Calculated properties

HISS run on SrZn2SnGe (space group I4mm) finished: calculated bandgap = 0.0 eV
AM05 run on GaAl2BN4 (space group I-4), -2% biaxial strain in the (001) plane finished: strain energy = 8.677 meV atom⁻¹, average of the two in-plane principal stresses (tension taken as positive) = -7.356 GPa
HISS run on trigonal PdTeSe (space group P3m1) finished: calculated bandgap = 0.0 eV
DFT (LDA) run on trigonal NiTeSe (space group P3m1), constrained to the PdTeSe lattice finished: DOS within ~0.2 eV of EF = 0.489 states/eV per atom, mean carrier speed at the Fermi energy = 5.048 10⁵ m/s
MACE-MPA-0 (machine-learned potential) run on rhombohedral Sr2PtCu (space group R3m), constrained to the Sr2NiCu lattice finished: lowest optical-branch frequency at the BZ center (negative for an imaginary mode) = 76.01 cm-1
SevenNet-0 (machine-learned potential) run on cubic Mg3Lu (space group Fm-3m) finished: formation energy per atom = 0.0 eV per atom
DFT (LDA) run on hexagonal SrAg2Al3 (space group P6/mmm) finished: formation energy per atom = -0.3 eV per atom
PET-OMat-S+D3(BJ) (machine-learned potential) run on Ca3SSe2 (space group P-3m1) finished: lowest optical-branch frequency at the BZ center (negative for an imaginary mode) = 100.9 cm-1, mean phonon thermal conductivity κph at a temperature of 300 K = 8.840 W/(m K), κ_lat ⊥ c at 300 K = 9.255 W/(m K), lattice thermal conductivity κL along c at 300 K = 8.011 W/(m K), lattice thermal conductivity (κxx + κyy + κzz)/3 at 300 K with one isotope per element = 9.334 W/(m K)
DFT-r2SCAN run on Zr3Ti3Sn2P (space group P-62m) finished: density ρ = 6.542 g cm⁻³, mean distance to the closest neighbouring atom = 2.692 Å, unit-cell edge length a = 7.246 Å, unit-cell edge length c = 3.828 Å, average distance from the Sn site to its 9 nearest neighbors = 2.927 Å
DFT-r2SCAN run on BaCaGeBi (space group Pmmm) (remark: without LO-TO splitting) finished: highest phonon wavenumber at q = 0 (without LO–TO splitting) = 155 cm-1
r2SCAN+D3(BJ) run on monoclinic Ag2BrCl3 (space group Pm) finished: mean atomic volume = 25 Å3/atom
HSEsol run on tetragonal W2IrCo (space group P4/mmm) finished: Debye temperature ΘD from the average sound velocity = 446.0 K
DFT-r2SCAN run on rhombohedral InAl3N3As (space group R3m), biaxially strained by +1.5% in the (0001) plane finished: mean atomic volume = 15 Å3/atom
MS2 run on trigonal SrLuZn2Si2 (space group P-3m1), constrained to the SrLaZn2Si2 lattice finished: DOS within ~0.2 eV of EF = 0.455 states/eV per atom
AM05 run on Pt2Mo-type VNi2 (space group Immm), ε_biax = +1.6% in the (010) plane, all other strains zero finished: DOS within ~0.2 eV of EF = 0.912 states/eV per atom, mean carrier speed at the Fermi energy = 3.272 10⁵ m/s
DFT-HSE06 run on rhombohedral HgIn2Se2 (space group R-3m) finished: density ρ = 5.598 g cm⁻³, mean distance to the closest neighbouring atom = 2.926 Å, unit-cell edge length a = 4.038 Å, unit-cell edge length c = 37.07 Å, average distance from the In site to its 4 nearest neighbors = 2.685 Å
PET-OMat-S (machine-learned potential) run on trigonal BaInSnH (space group P3m1) finished: mean atomic volume = 27 Å3/atom
PET-OMat-S (machine-learned potential) run on monoclinic LaY3Sb2Se2 (space group Pm) finished: formation energy per atom = -1.5 eV per atom
DFT-PBEsol run on Sr2InO3Cl (space group P4/nmm) finished: calculated bandgap = 2.3 eV
DFT-HSE06 run on tetragonal Pb3S2Se (space group I4/mmm), P = 2 GPa finished: unit-cell edge length a = 4.223 Å, unit-cell edge length c = 17.90 Å, density ρ = 7.956 g cm⁻³, mean distance to the closest neighbouring atom = 2.946 Å, min. Se–1NN distance = 2.986 Å, longest Se–neighbour distance in the first coordination sphere = 3.039 Å
DFT-PBEsol run on hexagonal NbNiCuAl (space group P-6m2) finished: lowest optical-branch frequency at the BZ center (negative for an imaginary mode) = 124.9 cm-1, ab-plane electron-phonon resistivity at 300 K = 52.73 micro-ohm cm, phonon contribution to the c-axis resistivity at 300 K = 60.59 micro-ohm cm, electron-phonon mass enhancement parameter λ = 0.301, electron mean free path at 300 K = 4.799 nm
DFT-PBEsol run on monoclinic Bi5SbAs3Se3 (space group Cm) finished: formation energy per atom = -0.1 eV per atom
r2SCAN+rVV10 run on monoclinic YAlSi2O7 (space group C2) finished: electron effective mass m* = 0.52 m_0
r2SCAN-L run on monoclinic Ag3Au2Sn (space group C2) finished: mean atomic volume = 19 Å3/atom